Computed values

formula; symmetry; system; functional; median phonon group velocity (heat-carrying modes, minimum-κ direction) [km/s]; median lifetime of heat-carrying phonons along the direction of lowest thermal conductivity [ps]
barium cuprate (BaCuO2); Cmcm; T = 300 K; r²SCAN; 1.8; 4.9